DFT results

Task: estimate the transition-state theory on r2SCAN+rVV10 result for the reaction Ru(chd)(CO)3 → Ru(chd)(CO)2* + CO (Ru(chd)(CO)3 = tricarbonyl(1,3-cyclohexadiene)ruthenium) on amorphous SiO₂ surface bearing 4.1 OH groups per nm² (10 Pa gas pressure, 1.45 nm² cell) (remark: this method missed its lab check on sticking probabilities; a lower path may exist; one patch of a glass that a learned potential made; the slab has a lower form; with estimated vibrations).
Answer: kB T² d ln k/dT for the reaction from the adsorbed state at 250 °C 1.82 eV, log10(A / s⁻¹) for the reaction from the adsorbed state at 250 °C 14.9, log10 of the forward rate constant from the adsorbed state (s⁻¹) at 250 °C -2.6, log10(k_rev/s⁻¹) at 250 °C 11.7 and log10 of the fraction of impinging molecules that react at 250 °C -13.5